{"compound": "Ru5Ir6Co", "space_group": "Immm", "system": "(001) surface, 5.7 Å film", "method": "r2SCAN meta-GGA", "remark": "doubtful", "mean distance to the nearest neighbour [Å]": 2.623, "distance between the film's outermost nuclei [Å]": 3.715, "shortest distance between two atoms [Å]": 2.607}